DFT results

Ag3Al7 in C2/m
functional: PET-OMAD-S (machine-learned potential)
bulk modulus K: 90 GPa

BaMnN3 in Cmcm
functional: MACE-MPA-0 (machine-learned potential)
remark: doubtful: the cell is unstable against strain in DFT
bulk modulus K: 73 GPa

H3SBr in R3m
functional: r2SCAN+D3(BJ)
remark: doubtful: it relaxed to a cell whose proportions differ from the given one's by over 8%
bulk modulus K: 18 GPa

Bi2SbAs5Te6 in Pm
functional: MACE-MPA-0 (machine-learned potential)
bulk modulus K: 30 GPa

Sr2Ag6In in P-3m1
functional: r2SCAN
bulk modulus K: 57 GPa

CdPbO3 in R-3
functional: PBEsol
bulk modulus K: 125 GPa

Fe2Ni5 in C2/m
functional: MACE-MPA-0 (machine-learned potential)
bulk modulus K: 187 GPa

In2Ga6AsPSb6 in Imm2
functional: PET-OMAD-S (machine-learned potential)
bulk modulus K: 51 GPa

Cs2AlHF4 in P4/mmm
functional: PBEsol
bulk modulus K: 25 GPa

Zr6VGa2 in P-62m
functional: MACE-MPA-0 (machine-learned potential)
bulk modulus K: 90 GPa

Ca2CrNbO6 in P2_1/c
functional: PBEsol
remark: not the ground state
bulk modulus K: 182 GPa

Mg2Sn2GeO8 in C2
functional: MACE-MPA-0+D3(BJ) (machine-learned potential)
bulk modulus K: 129 GPa